First-principles data

Ru4TaZr5 (space group P4/mmm, No. 123)
functional: r2SCAN
resistivity times mean free path along worst axis: 30.2 ×10⁻¹⁶ Ω m²

Ca2Si8PoO20 (space group I422, No. 97)
functional: r2SCAN
nearest neighbours (Si–O): 1.59 Å
nearest neighbours (Ca–O): 2.32 Å
nearest neighbours (Po–O): 2.32 Å